{"formula": "intermetallic CoIrGaAl", "sg": "P4mm", "xc": "r2SCAN meta-GGA", "volume-specific absorption cross-section σ_abs/V of a small sphere in H₂O (400–700 nm) [μm²/μm³]": 16, "volume-specific absorption cross-section σ_abs/V of a small sphere in H₂O (700–1350 nm) [μm²/μm³]": 7.1}
{"formula": "SbKr3F11", "sg": "P-1", "xc": "r2SCAN+rVV10", "principal component of the electric field gradient at the antimony site [×10²¹ V/m²]": -1.45, "η_Q(Sb)": 0.46, "size of the Sb NMR quadrupolar coupling C_Q [MHz]": 19.0, "highest-frequency Sb NQR line [MHz]": 5.49}
{"formula": "Zr6CrSb2", "sg": "P-62m", "xc": "r2SCAN meta-GGA", "largest sphere-integrated spin magnetisation [μ_B]": 2.63}
{"formula": "lithium gallium neptunium chloride LiGaNpCl6", "sg": "P4_2nm", "xc": "r2SCAN+U", "magnetization [T]": 0.14}
{"formula": "NH4H2PO3", "sg": "P2_1/c", "xc": "r2SCAN+rVV10", "band-gap shift per unit pressure [meV/GPa]": 227, "calculated dE_g/d ln V [eV]": -4.24, "calculated slope of the minimum direct gap vs. ln(V/V_0) [eV]": -4.50, "bulk modulus [GPa]": 18.7}
{"formula": "Cu2GeSiAs4", "sg": "I-4", "xc": "r2SCAN meta-GGA", "principal component of the electric field gradient at the germanium site [×10²¹ V/m²]": 0.09, "η_Q(Ge)": 0.00, "size of the Ge NMR quadrupolar coupling C_Q [MHz]": 0.411, "highest-frequency Ge NQR line [MHz]": 0.068, "principal component of the electric field gradient at the silicon site [×10²¹ V/m²]": 0.21, "η_Q(Si)": 0.00}
{"formula": "rubidium potassium cerium selenide Rb4KCe3Se8", "sg": "R-3m", "xc": "r2SCAN+rVV10", "ΔE_f [eV per atom]": -1.8}
{"formula": "hafnium ruthenium silicide HfRuSi", "sg": "P-62m", "xc": "r2SCAN meta-GGA", "imaginary part of the interband dielectric function at 0.5 eV": 13, "imaginary part of the interband dielectric function at 0.75 eV": 21, "imaginary part of the interband dielectric function at 1 eV": 20, "imaginary part of the interband dielectric function at 1.25 eV": 20, "imaginary part of the interband dielectric function at 1.5 eV": 17, "imaginary part of the interband dielectric function at 2 eV": 22}
{"formula": "intermetallic La4ScZn5", "sg": "P4/mmm", "xc": "r2SCAN meta-GGA", "Sc atomic magnetic moment μ(Sc) [μ_B]": 0.08}
{"formula": "intermetallic Sc2PtGa3", "sg": "Pmm2", "xc": "r2SCAN meta-GGA", "width of the photon-energy range with hyperbolic dispersion [eV]": 0.00, "mean imaginary dielectric constant ε₂ due to interband transitions at wavelengths of 800 to 2500 nm": 34}
{"formula": "ScHf5N3", "sg": "C2/m", "xc": "r2SCAN meta-GGA", "D(E_F) [per eV per atom]": 0.37}
{"formula": "InSbSe2", "sg": "R-3m", "xc": "r2SCAN+rVV10", "reflection dip wavelength λ_dip [nm]": 400, "reflectance at the dip [%]": 60}